r²SCAN+rVV10 run on α-cristobalite SiO2(101) surface with 4.9 single silanol groups per nm², N atom (in C6H19HfInN3O2; bonded to 2 C, Hf and In) of the adsorbed product of the step In-O-H* + Hf(NMe2)4 → In-O-Hf(NMe2)3* + HNMe2 (earlier: InMe3 binds at O-H and loses Me as CH4, then H2O replaces the grafted group's Me with OH, releasing CH4 (twice)), adsorbed at a surface density of 0.61 × 10¹⁴ per cm² (remark: the product may have lower forms) finished: shortest bond length N-C = 1.47 Å, longest bond length N-C = 1.48 Å, bond length N-Hf = 2.16 Å, bond length N-In = 2.33 Å, height above the adsorbate-free surface's top heavy atom = 2.5 Å